Computed values

r2SCAN meta-GGA gives a bismuth atom occupying a germanium lattice site (BiGe) (site 3 of 3) in ordered Sn0.25Ge0.75O2 (Pmmm, #47) (substituted fraction x = 1/9) a theoretical max. energy gap near EF of 0.798 eV and a theoretical electronic gap between occupied and empty levels of 0.000 eV.
HISS predicts that Mg substituting for Ag in Pd5AgSi (P4/mmm) (1 in 4) has a density of states within about 0.4 eV of the Fermi energy of 0.241 states/eV per atom.
r2SCAN meta-GGA predicts that a palladium atom occupying a zinc lattice site (PdZn) in zincblende zinc(II) sulfide (substituted fraction x = 1/16) has a substitution energy of 2.94 eV.
r2SCAN meta-GGA predicts that a neutral P-on-Pd antisite (site 2 of 2) in CaPd2P2 (P2/m) (30-atom cell, from the pure elements) has a formation energy E_f of 2.39 eV.
DFT-LDA predicts that BiScO3 (R3c) (remark: doubtful: it includes the strain energy of another functional's geometry) has a formation energy from the elements of -2.58 eV atom⁻¹.
DFT (PBEsol) predicts that BaPdRhGe2 (I-4m2, #119) has a density of states within about 0.4 eV of the Fermi energy of 0.643 states/eV per atom.
SCAN+rVV10 predicts that the (001) surface of SiGe (Pmma) (16.6 Å film, hydrogen-capped) has a valence band maximum below the vacuum level of 4.73 eV.
r2SCAN meta-GGA predicts that P substituting for O in La5Sn3O (P63/mcm) (1 in 4) has an a-axis length of 9.495 angstrom, a length of lattice vector c of 6.969 angstrom, an average bond length at the dopant site (6 nearest neighbors) of 2.903 angstrom and a change in average atomic volume of 3.184 %.